| Compound | Symmetry | System | Functional | Remark | Result |
|---|---|---|---|---|---|
| amorphous In-Ga oxide (In:Ga = 1:5) | - | Ga atom (bonded to 5 O at 1.83 to 2.17 Å), defect-free, quenched sample 7 | HSE06 on r2SCAN geometries | such values missed their lab check; a learned potential made the glass | gallium-71 quadrupolar coupling C_Q 20.5 MHz |
| the aqueous cleavage of the Sn-O bond of Sn(OH)-OSnOH (a cluster model of SnO) by H3PO4 | - | 3 further explicit waters, etchant at 1 mol/L, a path on which the metal first binds the new group | PBE0-D3(BJ)/SMD//B3LYP-D4 | this method missed its lab check; rough, as its top isn't a saddle; the metal has fewer neighbors than in many solids, so may react far more easily than its film; the metal may hold too few waters; ωB97M-V's barriers on metals are below measured ones; forms with a further bridge, which can be much lower, were left out | activation free energy at 25 °C (largest rise from the reactants or any earlier minimum) 24.3 kJ/mol; log10 k (Eyring, per bond, k in s⁻¹, 25 °C, 1 M etchant) 8.5 |
| amorphous In-Ga-Zn oxide (In:Ga:Zn = 3:2:1) | - | O atom (bonded to 2 In and 1 Ga; to 3 In and 1 Ga without the defect; 3.40 Å from the defect) at an O vacancy with one H 6.8 Å away (charge +1; as H on metal; the missing O was bonded to 2 In, 1 Ga and 1 Zn; the metals nearest to the vacant site are Zn at 1.9 Å, In at 1.9 Å, Ga at 2.3 Å, In at 2.5 Å and In at 3.4 Å) | HSE06 on r2SCAN geometries | such values missed their lab check; a learned potential made the glass; includes a lasting rearrangement of the glass | C_Q(¹⁷O) 5.05 MHz |
| amorphous InGaZnO_x (In/Ga/Zn molar ratio 3/1/1) | - | Ga atom (bonded to 4 O; 3.60 Å from the defect) at an O vacancy holding one H (charge +1; as H on metal; the missing O was bonded to 2 In and 2 Zn; nearest metals Zn at 1.7 Å, Zn at 1.8 Å, In at 2.5 Å, In at 2.7 Å and Zn at 3.6 Å) | LAK on r2SCAN geometries | such values missed their lab check; a learned potential made the glass | gallium-71 quadrupolar coupling C_Q 11.0 MHz |
| C at the Σ5 (310)[001] symmetric tilt grain boundary in bcc W | - | at interstitial sites, 1.26 atoms nm⁻² of solute | r2SCAN + Landauer transport | this method missed its lab check on pure metals' clean boundaries; may not be converged | impurity-induced excess boundary resistance (resistance × area) -0.010 fΩ m²; resistance–area product (RA) 1.13 fΩ m²; 1 − T̄ (T̄ = mean electron transmission probability) 49.5 %; ballistic Landauer conductance per unit area 0.4395 ×10¹⁵ S/m² |
| SiO₂-covered 4H-SiC(112̄0) | - | Si atom (bonded to 4 O at 1.62 to 1.86 Å; 2.3 Å from the defect's centre; 1.9 Å into the amorphous SiO2 from the interface) at an O vacancy (charge +2; 2.0 Å into the amorphous SiO2 from the interface) in a stack | HSE06 ΔSCF | atoms' shifts narrowly missed their lab check; one small model of the interface; atoms move off their sites; the frozen core made Si's shifts 12% too large in test molecules | Si 2p binding energy shift with respect to the same atom without the defect 2.28 eV |
| β-PbF2(111) | - | reaction Pb* + 2 F* + 2 HNMe2(g) → Pb vacancy + Pb(NMe2)2(g) + 2 HF(g) at a top Pb atom (originally bonded to 7 F), 1.35 nm² cell | ωB97M-V//r2SCAN+rVV10 | r2SCAN+rVV10 missed its lab check on which materials etch; may include a rearrangement of the surface; the vacancy's form may be peculiar to r2SCAN+rVV10 | overall energy of reaction per atom etched 4.69 eV |
| diffusion of F within the plane of the Σ3 (111)/[11̄0] symmetric tilt GB of FCC Cu | - | - | RPBE | the same calculation in r2SCAN missed its lab check | E_segr vs the solute in its ground-state site in bulk Cu (<0 = bound) 0.00 eV |
| a shorted capacitor of polar (Pca21) Hf0.5Zr0.5O2 (111) between Pt(111) electrodes | - | 6 cation planes thick, ordered alloy, fcc Pt strained to fit the film, abrupt single-domain model, polarization counted from cubic fluorite, with Si in place of all the outermost cations at its top interface, at the bottom electrode | TASK on r2SCAN+rVV10 geometries | the same calculation in r2SCAN+rVV10 missed its lab check; an electrode reconstructed; rough, as the potential in the film isn't linear; includes any change in the interface's bonding | ΔΦB for electrons (P away from electrode − P toward electrode) -0.28 eV |
| 4H-SiC | P6₃mc, #186 | Be–Al defect pair (BeSi–AlSi), 4H polytype, charge 0, spin 1/2, on the hexagonal site of Si and the quasi-cubic site of Si, about Cs symmetry, nucleus: Si with 4 C at 1.87 to 1.90 Å, 1.87 Å from the atom with the most spin, mean of 2 alike, the lower in isotropic coupling's size of 2 such | DD-PBE0 on HSE06 geometries | the ground state is unsure; may be spin-contaminated; the isotropic part lacks core polarization | isotropic ²⁹Si hyperfine parameter A_iso 13.8 MHz; silicon-29 dipolar hyperfine coupling constant (A∥ − A_iso)/2 -1.58 MHz |
| amorphous InGaZnO4 | - | O atom (of a hydroxyl; neighbours In at 2.21 Å (which has 6 O), In at 2.22 Å (6 O), Ga at 2.23 Å (5 O); H at 0.965 Å; 0.96 Å from the defect) at interstitial H (charge +1; as a hydroxyl; nearest metals Ga at 2.6 Å, In at 2.7 Å, In at 2.7 Å, Ga at 3.0 Å and Zn at 3.4 Å) | r2SCAN with a full core hole | such values missed their lab check; a learned potential made the glass; includes a lasting rearrangement of the glass | O K-edge XANES onset shift (same atom, with defect minus without) 1.88 eV; shift in the center of gravity of the O K-edge absorption relative to the same atom without the defect 0.86 eV |
| unsupported 5-cation-layer Hf₀.₅Zr₀.₅O₂ (1̄11) slab cleaved from the monoclinic P21/c phase | - | Hf and Zr ordered in alternating planes, 4 × (O → NH) per face per 44 Å² surface cell | r2SCAN+rVV10 | not checked against measurements | average bond distance in metal layer 1 counting inward from the surface (mean of top and bottom) 2.146 Å; average bond distance in metal layer 2 counting inward from the surface (mean of top and bottom) 2.145 Å; average bond distance in metal layer 3 counting inward from the surface (mean of top and bottom) 2.131 Å |